ZrIn₂ (space group No. 65) by r²SCAN => interband ε2 at 0.5 eV 43, interband ε2 at 0.75 eV 32, interband ε2 at 1 eV 34, interband ε2 at 1.25 eV 27, interband ε2 at 1.5 eV 25, interband ε2 at 2 eV 25
MgZrAgIn (space group No. 47) by r²SCAN => interband ε2 at 0.5 eV 44, interband ε2 at 0.75 eV 29, interband ε2 at 1 eV 21, interband ε2 at 1.25 eV 18, interband ε2 at 1.5 eV 14, interband ε2 at 2 eV 11
MgWB₄ (space group No. 191) by r²SCAN => interband ε2 at 0.5 eV 27, interband ε2 at 0.75 eV 34, interband ε2 at 1 eV 36, interband ε2 at 1.25 eV 32, interband ε2 at 1.5 eV 27, interband ε2 at 2 eV 14
Sr₄Sb₂N (space group No. 139) by r²SCAN+rVV10 => interband ε2 at 0.5 eV 17, interband ε2 at 0.75 eV 8.1, interband ε2 at 1 eV 4.9, interband ε2 at 1.25 eV 3.0, interband ε2 at 1.5 eV 0.65, interband ε2 at 2 eV 0.61